Computed values

At the r2SCAN+U level, W2O3(PO4)2 in No. 14 shows a D_calc of 5.23 g cm⁻³ and an energy above the lowest-energy combination of other phases of 39 meV atom⁻¹.
According to r2SCAN+rVV10, AsTe2 in No. 12 has a D_calc of 5.83 g cm⁻³, an energy above the lowest-energy combination of other phases of 32 meV atom⁻¹, a crystal binding energy relative to isolated atoms of 2.65 eV per atom and a total DOS at the Fermi energy of 0.14 per eV per atom.